Simulation summary

1. monoclinic HfO2 [P21/c], In on Hf's site next to interstitial H, charge -1, spin 1/2, about C1 symmetry, nucleus: Hf with 7 O at 2.10 to 2.24 Å and 1 H at 2.38 Å, with the most spin: PBEsol on HSE06 geometries (remark: hardly checked against measurements for such a metal; this charge is never the stable one; the orbital term is left out, and may be large; the isotropic part lacks core polarization) isotropic hyperfine coupling constant of ¹⁷⁷Hf 4.28 MHz, ¹⁷⁷Hf dipolar HFC A_dip (A∥ = A_iso + 2A_dip) 6.48 MHz